First-principles data

At the PBEsol+SOC level, Zn2VSe2S2 [P-4] (2 + 2 superlattice) shows a calculated energy band gap of 0.0 eV.

According to HSE06, InGaAl2Sb2As2 [#16] (2 + 2 superlattice) has a calculated energy band gap of 0.0 eV.

At the PBEsol+DMFT level, TaTi [#164] (2 + 2 superlattice) shows a calculated energy band gap of 0.0 eV.

According to HSE06, GaBiAl2O6 [#146] (1 + 1 superlattice) has a calculated energy band gap of 3.8 eV.

According to HSE12s, In8TeSeS2 [#25] (2 + 2 superlattice) has a calculated energy band gap of 0.0 eV.

At the PBEsol+DMFT level, cubic BaNbO3 shows a calculated energy band gap of 0.0 eV.

At the TPSS level, KCuC2 [P4/mmm] shows a calculated energy band gap of 1.9 eV.

According to PBEsol+DMFT, ZrTiIr [#74] has a calculated energy band gap of 0.0 eV.